With DFT (PBEsol), we obtain for ordered Mg$_{0.25}$Zn$_{0.75}$O (No. 160) a formation energy of -1.8 eV/atom.

With PBE+D3(BJ), we obtain for a sheet of BiSbTe$_3$ (No. 166) (3 ML) an electron affinity of 4.4 eV.

Calculations on InSc$_2$N$_3$(1 1 0) surface (No. 139) (6.9 Å thin film) with DFT-LDA (remark: doubtful: it includes the strain energy of another functional's geometry) yield a surface energy of 1.4 J/m2.

With PBE0@PBE, we obtain for a sheet of In$_6$Se$_5$S (No. 8) (2 ML) (remark: doubtful) an ionization energy of 6.5 eV.

With MACE-MPA-0 (machine-learned potential), we obtain for a (0001) slab of geikielite (TiMgO$_3$) (4.6 Å thin film) (remark: doubtful) a surface energy of 1.1 J/m2.

Calculations on Hf$_3$Si$_3$N$_8$ (No. 44) with DFT-LDA yield a hole mass (harmonic mean over directions) of 1.897 m_e.

With DFT (PBEsol), we obtain for the (110) surface of Fe2PtNi (Pmmm) (8.5 Å film) a density of states within about 0.2 eV of the Fermi level of 0.882 states/eV per atom, a spin polarisation near the Fermi level of -57.85 % and a largest spin moment on one atom of 2.862 μB.

With DFT (PBE), we obtain for the point defect Sb$_{\mathrm{P}}$ in Na$_3$PSe$_4$ (No. 114) (1 out of 4) a substitution energy of 0.3 eV.

Calculations on Al$_3$Ag (No. 12) with DFT (PBE) yield a shortest distance between two atoms of 2.819 Å.

With CHGNet 0.3.0+D3(BJ) (machine-learned potential), we obtain for a sheet of 3R-MoS$_2$ (No. 160) (3 ML) a cleavage energy of 0.5 J/m2.

Calculations on a sheet of TiSSe (R3m) (2 layers) with PBE+D3(BJ) (remark: doubtful) yield an ionization energy of 6.2 eV.

With DFT-LDA, we obtain for ordered LiTa$_{0.5}$Nb$_{0.5}$O$_3$ (No. 148) a theoretical smallest direct gap of 2.825 eV.

Calculations on Ge$_2$BiSbTe$_5$ (No. 8) with DFT (PBEsol) (remark: doubtful: the k-mesh, or the interpolation on it, may be too coarse) yield a volume of 31 Å³/atom.

With SevenNet-0 (machine-learned potential), we obtain for Cs3P2Br9 (P-3m1) a volume of 38 Å³/atom.

Calculations on a neutral Se vacancy (site 2 of 3) in In2Ga2SSe3 (P3m1) (under +1% of biaxial strain in the (0001) plane (on the ordered crystal's own axes), 32-atom cell, from the pure elements) with PBE+D3(BJ) yield a formation energy of 3.0 eV.

With LAK, we obtain for ferroelectric NaNO$_2$(0 1 0) surface (13.6 Å thin film) an ionization energy of 6.7 eV.